Simulation summary

Formula; Symmetry; Theory; Shear modulus [GPa]; Tensile modulus [GPa]; expt.
RbMo₃Te₃; P6₃/m; r2SCAN+rVV10; 21; 52; -
AgCu₃Ga₄Te₈; P1; r2SCAN+rVV10; 25; 65; -
Cu5FeO8; F-43m; r2SCAN+U+rVV10; 61; 165; -
Hf₂AlC MAX phase; -; r2SCAN meta-GGA; 114; 272; -
rock-salt ZnS; Fm-3m; r2SCAN meta-GGA; 54; 138; "ZnS (phase not stated): Young's modulus 75 GPa (CVD material); ZnS (β, F-43m): shear modulus 31.8 GPa (polycrystal)"
Fe3Ni2N; P4132; r2SCAN meta-GGA; 86; 228; -
MgPd₆Pb; P4/mmm; r2SCAN meta-GGA; 40; 109; -
Ru₃Al₂Si₄; Cmcm; r2SCAN meta-GGA; 106; 271; -
Fe₄RhAl₂; R3̄m; r2SCAN meta-GGA; 78; 201; -
In₉SnTe₆; I4/m; r2SCAN+rVV10; 17; 42; -
Lu2SI2; P-3m1; r2SCAN+rVV10; 16; 41; -
Pd₃CdPbS₂; R3̄m; r2SCAN meta-GGA; 25; 66; -